First-principles data

HSEsol predicts that monoclinic TiV2CN2 in No. 8 has a mean atomic volume of 9 A^3/atom.

r2SCANh gives triclinic C6H4ClNO2 in No. 1 (under an applied pressure of 2 GPa) a calculated Eg^dir of 4.204 eV.

r²SCAN gives monoclinic Al2Cu2S2TeSe in No. 8 a mean atomic volume of 20 A^3/atom.

r²SCAN gives GaAlAsSb in P3m1 (at 8 GPa) (remark: doubtful: the pseudopotential, basis or grid may have caused an error) a softest optical mode frequency at q = 0 (negative if unstable) of 41.26 1/cm.

GGA-PBEsol gives hexagonal YCO3F in No. 189 a CBM effective mass of 1.76 m₀.

HSE gives monoclinic GaIn2B2As5 in No. 8 a heat of formation of 0.0 eV/atom.

r²SCAN gives rhombohedral As2Sb2S3Se3 in No. 160 a calculated Eg^dir of 0.618 eV.

GGA-PBEsol predicts that trigonal SnSi5 in No. 156 has a softest optical mode frequency at q = 0 (negative if unstable) of 64.71 1/cm, a lattice thermal conductivity at room temperature, averaged over x, y and z of 37.89 W m⁻¹ K⁻¹, a lattice contribution to the thermal conductivity normal to the c axis at room temperature of 46.21 W m⁻¹ K⁻¹, a phonon thermal conductivity along the c-axis at room temperature of 21.25 W m⁻¹ K⁻¹ and an average lattice thermal conductivity of the isotopically pure crystal at room temperature of 41.28 W m⁻¹ K⁻¹.